1. [Au(C3H4N2)2(H2O)2]³⁺(aq), square planar, singlet, ligand bound by 2 ring N, protonated at ring N ×2; ligand, in any protonation state: imidazole: ωB97M-V/SMD//B3LYP-D4 with no outer waters intrinsic atomic orbital charge on Au 1.49 e, mean intrinsic atomic orbital charge per imidazole ligand 0.49 e, mean intrinsic atomic orbital charge per water ligand 0.26 e, intrinsic atomic orbital charge on the most positive H 0.472 e